Simulation summary

[r2SCAN] monoclinic barium aluminum pentafluoride (No. 4): ΔEf = -4.06 eV atom⁻¹
[r2SCAN] triclinic PbBiO2F (No. 2): ΔEf = -1.67 eV atom⁻¹
[HSE06] rhombohedral tungsten molybdenum oxide WMoO6 (No. 160): ΔEf = -1.98 eV atom⁻¹
[PBE] GdAu6Si2 (P4/mmm): largest atomic magnetic moment = 6.95 Bohr magnetons, Js = 0.00 T, magnitude of the spin polarization at the Fermi level = 0.0 %, magnetic energy difference ΔE = E_other − EFM (lowest-energy other order) = -7 meV per magnetic atom